Formula & Case & Functional & Rise of the fragment of 1 Al and 1 Cl (at 186.82 fs) [Å] & Rise of the fragment of 1 Al and 1 Cl (at 241.36 fs) [Å] \\
\hline
Cl/Al(110) at a coverage of 4.4 atoms/nm² & recoil ejection of AlCl from the surface, kick along the outward normal to the group fragment of 1 Al and 1 Cl as a whole with ligands that it shared with its neighbours, which has 7 Al-Al, 1 Al-Cl and 1 Cl-Al bonds to the surface and whose Al lies 2.12 Å below the highest atom, 0.90 nm² cell at 0 K, one trajectory after a recoil of 3.208 eV & r2SCAN molecular dynamics & 3.50 & 4.01 \\